{"compound": "diamond cubic elemental silicon", "system": "Au substitutional paired with a B substitutional, charge 0, spin 1, about C1 symmetry, nucleus: Au with 1 B at 2.27 Å and 3 Si at 2.47 to 2.49 Å, part of the defect, 2.27 Å from the atom with the most spin", "method": "r2SCAN on HSE06 geometries", "remark": "transition-metal guests' couplings missed their lab check; the ground state is unsure; the orbital term is left out, and may be large", "isotropic ¹⁹⁷Au hyperfine coupling a [MHz]": -0.20, "axial ¹⁹⁷Au hyperfine coupling b (A∥ = a + 2b) [MHz]": -8.11}
{"compound": "alpha-quartz silicon(IV) oxide", "system": "Au at an interstitial site, charge 0, spin 1/2, about C1 symmetry, nucleus: Au with 4 O at 2.33 to 2.65 Å and 1 Si at 2.42 Å, part of the defect and with the most spin", "method": "DD-PBE0 on HSE06 geometries", "remark": "transition-metal guests' couplings missed their lab check; this charge is never the stable one", "isotropic ¹⁹⁷Au hyperfine coupling a [MHz]": 2294, "axial ¹⁹⁷Au hyperfine coupling b (A∥ = a + 2b) [MHz]": 2.57}
{"compound": "beta-trisilicon tetranitride", "space_group": "P63/m", "system": "Si-site Au, charge +1, spin 1, about C1 symmetry, nucleus: Au with 4 N at 1.94 to 2.14 Å, part of the defect, 1.94 Å from the atom with the most spin", "method": "r2SCAN on HSE06 geometries", "remark": "transition-metal guests' couplings missed their lab check; the orbital term is left out, and may be large", "isotropic ¹⁹⁷Au hyperfine coupling a [MHz]": -70.8, "axial ¹⁹⁷Au hyperfine coupling b (A∥ = a + 2b) [MHz]": 7.98}